an O vacancy near the interface of amorphous HfO2 on amorphous In3GaZn2O8 (6.6 Å into the amorphous In3GaZn2O8 from interface 2, at a site bonded to 1 Ga + 1 In + 1 Zn) was studied in HSE06 hybrid DFT (remark: one site in one model; a metastable level; the defect moves or rebonds away from this site; a nearby site is lower; a lower state of another sort isn't counted; this method missed its lab check; includes rebonding), where its vertical transition level relative to the a-In3GaZn2O8 valence band maximum, q = +1 → 0 equals 2.78 eV, its vertical transition level relative to the a-In3GaZn2O8 valence band maximum, q = 0 → +1 equals 0.40 eV and its configuration coordinate displacement ΔQ for the +1/0 transition equals 17.5 amu^½ Å. Within HSE06 hybrid DFT, extra H atom at an interstitial site near the amorphous Al2O3/amorphous In3GaZn2O8 interface (0.2 Å into the amorphous Al2O3 from interface 2, bonded to 1 O at charge +1, bonded to 1 Ga at charge -1) (remark: one site in one model; one charge is only metastable; the H stays a proton, with its electrons on the stack's own atoms; its depth differs with its charge; this method missed its lab check; includes rebonding) is found to have a vertical transition level relative to the a-In3GaZn2O8 valence band maximum, q = 0 → +1 of 1.26 eV, an E_rel (q: 0 → +1, after the vertical transition) of 3.44 eV and a configuration coordinate displacement ΔQ for the +1/0 transition of 16.5 amu^½ Å.